Calculated properties

SrRhPdSn2 (space group P4/nmm, #129) / DFT (r2SCAN) / N(EF) 0.53 per eV per atom
La5Sn11 (space group Immm) / DFT (r2SCAN) / N(EF) 0.47 per eV per atom